First-principles data

amorphous In-Ga-Zn oxide (In:Ga:Zn = 1:1:2), Zn atom (bonded to 4 O; to 3 O without the defect; 3.86 Å from the defect) at an O vacancy holding two H (charge 0; as two H on metals; the missing O was bonded to 1 In, 1 Ga and 2 Zn; nearest metals In at 1.9 Å, Zn at 2.4 Å, Zn at 2.4 Å, Ga at 2.7 Å and Zn at 3.4 Å)
functional: DFT-r2SCAN
remark: such values missed their lab check; a learned potential made the glass; includes a lasting rearrangement of the glass
quadrupole coupling C_Q of ⁶⁷Zn: 20.9 MHz
field-gradient asymmetry η: 0.32

the aqueous equilibrium [HfF2(OH)2(H2O)2] + HF ⇌ [HfF3(OH)(H2O)2] + H2O
functional: r²SCAN-D4/SMD//B3LYP-D4 with 12 explicit outer waters
remark: not checked against measurements, and ωB97M-V/SMD's mean absolute error on binding constants is 1.8 log units
log10 of the equilibrium constant at 25 °C: 8.7